Simulation summary

[r2SCAN] silicon-I, S_Si–O_i complex, charge 0, Cs symmetry, local vibrational mode: the highest of 2, an asymmetric Si-O-Si stretch: harmonic vibrational frequency = 926 1/cm, vibrational wavenumber in the harmonic approximation using a cell with 64 sites and a single k point = 934 1/cm, harmonic vibrational frequency with ¹⁸O substituted for ¹⁶O at the defect O atom = 884 1/cm, harmonic wavenumber for ²⁸Si → ³⁰Si substitution at a site 1.65 Å from the O atom of the defect = 921 1/cm
[r2SCAN] α-quartz silica, C_Si–Ga_Si complex, charge -1, C1 symmetry, local vibrational mode: the 3rd highest of 5, in a phonon gap (remark: its lab check passed, but had no case like this): harmonic vibrational frequency = 950 1/cm, ω_harm (¹²C → ¹³C at the defect's C) = 939 1/cm, harmonic vibrational frequency with ¹⁸O substituted for ¹⁶O at an O site 1.43 Å from the defect C atom = 931 1/cm